Calculated properties

[PBEsol on HSE06 geometries] cubic yttria (No. 206), Zr–F complex (Zr_{Y}–F_{O}), charge -1, spin 1/2, on the Y site with 6 O at a mean 2.28 Å, about C1 symmetry, nucleus: Y with 6 O at 2.24 to 2.38 Å, 3.71 Å from the atom with the most spin (remark: hardly checked against measurements for such a metal; the orbital term is left out, and may be large; the isotropic part lacks core polarization): isotropic HFCC of ⁸⁹Y = -22.2 MHz, anisotropic ⁸⁹Y hyperfine parameter b (A∥ = a + 2b) = -2.72 MHz